An Ag_{Hf} center in baddeleyite-type hafnium dioxide (total spin moment of 0 μB in the +1 charge state and 1 μB in the 0 charge state) was studied in HSE (remark: one charge is never the lowest (negative U); the host also self-traps holes; such energies were too low in their lab check), where its E_abs for hole photoemission to the valence band from q = +1 (vertical) equals 3.04 eV.
Within HSE, a Li_{i} center in α-quartz silicon dioxide (total spin moment of 0 μB in the +1 charge state and 1 μB in the 0 charge state) (remark: one charge is never the lowest (negative U); such energies were too low in their lab check) is found to have a vertical absorption energy for exciting an electron from the defect at charge 0 to the conduction band of 3.46 eV and an E_em for hole capture at q = 0 (vertical, if radiative) of 4.36 eV.
Within HSE, a Pd_{Ga} center in wurtzite gallium(III) nitride (P6_3mc) (total spin moment of 2 μB in the -1 charge state and 1 μB in the -2 charge state) (remark: such energies were too low in their lab check) is found to have a vertical absorption energy for exciting an electron from the defect at charge -2 to the conduction band of 0.77 eV and an E_em for hole capture at q = -2 (vertical, if radiative) of 2.44 eV.
Within HISS, a Cr_{Ga} center in monoclinic gallia (at the Ga site with 4 O neighbors (average distance 1.84 Å), spin moment 0 μB in the +3 charge state and 1 μB in the +2 charge state) (remark: the host also self-traps holes; such values missed their lab check) is found to have an E_abs for hole photoemission to the valence band from q = +3 (vertical) of 1.79 eV.
A H_{i} center in β-trisilicon tetranitride (P6_3/m) (μ_tot(q = +1) = 0 μB, μ_tot(q = 0) = 1 μB, q = 0 in a metastable atomic configuration) was studied in DD-r2SCAN (remark: one charge is never the lowest (negative U); such values missed their lab check), where its vertical absorption energy for exciting an electron from the defect at charge 0 to the conduction band equals 3.08 eV and its E_em for hole capture at q = 0 (vertical, if radiative) equals 3.87 eV.
Ge on Zr's site in monoclinic ZrO2 (P21/c) (net spin 1 μB at charge +1 and 0 μB at charge 0) was studied in DD-r2SCAN (remark: the host also self-traps holes; such values missed their lab check), where its E_abs for hole photoemission to the valence band from q = +1 (vertical) equals 2.33 eV.
Within HISS, a C_{i} center in alpha-aluminium oxide (R-3c) (μ_tot(q = +2) = 0 μB, μ_tot(q = +1) = 1 μB, q = +2 in a metastable atomic configuration) (remark: the same atoms are lower as another defect; one charge is never the lowest (negative U); such values missed their lab check) is found to have a vertical absorption energy for exciting an electron from the defect at charge +1 to the conduction band of 6.81 eV and an E_em for hole capture at q = +1 (vertical, if radiative) of 2.63 eV.
Within r²SCAN, a vacancy of O next to a vacancy of O in InGaZnO4 (P2/m) (with its cations ordered, on the O site with 3 In + 1 Zn neighbours at a mean 2.12 Å and the O site with 3 In + 1 Zn neighbours at a mean 2.12 Å, net spin 1 μB at charge +1 and 0 μB at charge 0, in a metastable form at charge 0) (remark: one charge is never the lowest (negative U); one charge would lose its carrier to a band; such energies were too low in their lab check) is found to have a vertical absorption energy for exciting an electron from the defect at charge 0 to the conduction band of 0.89 eV and an E_em for hole capture at q = 0 (vertical, if radiative) of 0.91 eV.
An O_{N} center in c-boron nitride (total spin moment of 0 μB in the +1 charge state and 1 μB in the 0 charge state) was studied in HSE (remark: one charge is never the lowest (negative U); such energies were too low in their lab check), where its vertical absorption energy for exciting an electron from the defect at charge 0 to the conduction band equals 1.38 eV and its E_em for hole capture at q = 0 (vertical, if radiative) equals 4.41 eV.
A Pt_{Ga} center in CuAu-I ordered In0.5Ga0.5As (total spin moment of 1 μB in the 0 charge state and 0 μB in the -1 charge state) was studied in HSE (remark: such energies were too low in their lab check), where its vertical absorption energy for exciting an electron from the defect at charge -1 to the conduction band equals 0.30 eV and its E_em for hole capture at q = -1 (vertical, if radiative) equals 0.33 eV.
A vacancy of In in bixbyite In2O3 (Ia-3) (on the In site with 6 O neighbours at a mean 2.19 Å, net spin 1 μB at charge 0 and 0 μB at charge -1) was studied in DD-r2SCAN (remark: one charge is never the lowest (negative U); such values missed their lab check), where its vertical absorption energy for exciting an electron from the defect at charge -1 to the conduction band equals 2.43 eV.
Within HISS, Zn on La's site in hexagonal La2O3 (P-3m1) (net spin 3 μB at charge +2 and 2 μB at charge +1) (remark: the same atoms are lower as another defect; the spin is unsure; the host also self-traps holes; such values missed their lab check) is found to have an E_abs for hole photoemission to the valence band from q = +2 (vertical) of 2.30 eV.